PBEsol gives interstitial C at the Σ9 (221)[1-10] symmetric tilt grain boundary in fluorite CoSi2 (areal solute density 0.79 atoms/nm²) (remark: not checked against measurements) a lowest segregation energy relative to the same kind of site in bulk CoSi2 (negative if bound) of -0.33 eV.